r2SCAN predicts that the (010) surface plane of orthorhombic Al₅As₃PSb (space group Imm2, #44) (4.1 Å thick film) (remark: doubtful: it includes the strain energy of another functional's geometry) has a specific surface energy of 0.66 J/m2.
vdW-DF-cx gives the (111) surface plane of cubic Bi₃Sr (space group Pm-3m, #221) (11.5 Å thick film) a work function φ of 3.63 eV.